Simulation summary

formula, theory, remark, result
O–Si⁴⁺–O hop of H around site 16 (∠Si–O–Si = 131° and 139°) in model D of a thick Si(001)–SiO2 interface, "r2SCAN (CP2K, relaxed)", -, E_f (relative to the atom in c-Si) 0.26 eV; activation energy for migration 1.11 eV
"Ga hopping along Si³⁺-Ge(for Si³⁺)-O at a Si(001)/SiO2 interface, model B (entry 1: Si-Si 2.26 Å, Si-O-Si 123°)", PET-MAD (a learned potential), -, reaction energy ΔE for the diffusion step -2.77 eV; activation energy for migration 0 eV
antimony replacing silicon at site 2 (surrounded by 2 Ti and 2 Si) in atomic plane 1 of sample 10 of an amorphous Ti0.50Si0.50 contact on silicon, r2SCAN, -, ΔV on dopant incorporation 4.29 Å3; residual energy after dopant removal 0.0011 eV; abs(ΔV) remaining after removal of the dopant 0.074 Å3
arsenic replacing silicon at site 2 (surrounded by 1 Ti and 4 Si) in atomic plane 2 of sample 26 of an amorphous Ti0.50Si0.50 contact on silicon, "r2SCAN (VASP, relaxed)", -, impurity segregation energy from the bulk -0.397 eV; ΔΦBn -0.0519 eV; ΔV on dopant incorporation 4.13 Å3
a Σ17(410) grain boundary in Cu with S in hole 1 and S in hole 2, PET-MAD (a learned potential), -, segregation energy normalized by the number of defects -0.933 eV; excess volume Vex 1.56 Å
O/Nb(110) after exposure to 300 L of O2 at 600 K, kinetic Monte Carlo on the mean of r2SCAN and BEEF-vdW, a bulk oxide is more stable, coverage of adsorbed oxygen 1 ML
"P hopping along O-Si⁴⁺-O in amorphous SiO2, model D (around 1: Si-O-Si 112° and 124°)", "HSE06 (CP2K, on a learned potential's structure)", -, E_f (relative to the atom in c-Si) 3.42 eV; activation energy for migration 2.46 eV
"O2/W(110) (strain ε = -3%, θO = 3/4 ML)", PET-MAD (a learned potential), -, O2 dissociation barrier 0.00 eV; dissociative adsorption energy of O2 -8.56 eV